Task: estimate the r2SCAN result for the point defect Bi_Si in β-Si3N4 (net charge -1, off-centre Bi in the optimised geometry, akin to an interstitial with an adjacent vacancy).
Answer: smallest eigenvalue of the on-site force-constant matrix of Bi 15.4 eV/Å², on-site force constant of Bi along the intermediate principal axis 16.0 eV/Å² and on-site spring constant k_max of bismuth in the direction of greatest stiffness 30.4 eV/Å²